Computed values

Within HSEsol, a Sb-on-W substitution (site 2 of 2) in ordered W₀.₅Mo₀.₅S₁.₇₅Se₀.₂₅ [Cm] (1 out of 4) (remark: doubtful) is found to have a total magnetization of the cell of 0.500 μB and a largest single-site spin moment (m_max) of 0.098 μB.
A 2D slab of NiBr₂ [R-3m] (1-layer-thick film) was studied in r2SCAN+rVV10, where its average nearest-neighbor distance equals 2.537 Å, its thickness excluding van der Waals radii equals 2.840 Å and its unit cell dimension a equals 3.641 Å.
Within LAK, a neutral Si interstitial in Ti2IrPdSi4 [Pm] (32-atom cell) is found to have a mean density of states in a window of roughly ±0.4 eV centred on E_F of 0.473 states/eV per atom.
A neutral vacancy on the Ge sublattice (site 3 of 3) in ordered Si₀.₅Ge₁.₅N₂O [P1] (30 atoms/cell) was studied in PBEsol, where its mean radial displacement of the defect's first coordination shell (positive outward) equals -0.014 Å and its largest displacement magnitude among host-lattice atoms equals 0.346 Å.
Within PET-OMat-S (machine-learned potential), the (111) surface plane of L12 ScAl₃ (9.4 Å thick film) is found to have a surface energy σ of 1.1 J/m^2.
The (100) surface plane of GaAl₂P₂N [Imm2] (3.6 Å thick film) was studied in AM05, where its conduction band minimum below the vacuum level equals 4.0 eV.
Within PBE, a neutral Si vacancy (site 2 of 2) in Pd2Si [P31m] (27-atom cell) is found to have a mean density of states in a window of roughly ±0.4 eV centred on E_F of 0.338 states/eV per atom.
A sheet of TaMo3Se5S3 was studied in PET-OMat-S (machine-learned potential), where its enthalpy of formation equals -0.8 eV per atom.